Calculated properties

formula; functional; defect formation energy relative to the atom in c-Si [eV]
sulfur migration along Ge-Si¹⁺-O with germanium in place of Si⁰ in model C of the Si(110)/SiO2 interface (entry 45: Si-Si distance 2.39 Å, Si-O-Si angle 141°); HSE06 (VASP, on a learned potential's structure, mesh: 2); -0.58